1. Ac2SI2 (R-3m): r2SCAN+rVV10 6d orbital population per Ac atom (occupied states) 2.1, 5f orbital population per Ac atom (occupied states) 0.3, occupied Ac 5f band center relative to the Fermi level -3.94 eV, 3p orbital population per S atom (occupied states) 4.4, occupied S 3p band center relative to the Fermi level -5.12 eV, 5p orbital population per I atom (occupied states) 5.1
2. CoScC2 (P4/nmm): r²SCAN 3d orbital population per Sc atom (occupied states) 1.8, occupied Sc 3d band center relative to the Fermi level -3.18 eV, 3d orbital population per Co atom (occupied states) 7.8, occupied Co 3d band center relative to the Fermi level -2.21 eV, 2p orbital population per C atom (occupied states) 3.3, occupied C 2p band center relative to the Fermi level -5.12 eV
3. Cs2LiPO4 (Cmc21): r²SCAN 5p orbital population per Cs atom (occupied states) 5.9, centroid of the occupied Cs 5p PDOS (E_VBM = 0) -6.81 eV, 3p orbital population per P atom (occupied states) 1.1, centroid of the occupied P 3p PDOS (E_VBM = 0) -4.34 eV, 2p orbital population per O atom (occupied states) 5.2, centroid of the occupied O 2p PDOS (E_VBM = 0) -2.06 eV
4. Zr3Hf6O (Cmc2_1): r²SCAN 5d orbital population per Hf atom (occupied states) 2.9, occupied Hf 5d band center relative to the Fermi level -1.66 eV, 4d orbital population per Zr atom (occupied states) 3.0, occupied Zr 4d band center relative to the Fermi level -1.67 eV, 2p orbital population per O atom (occupied states) 4.8, occupied O 2p band center relative to the Fermi level -7.40 eV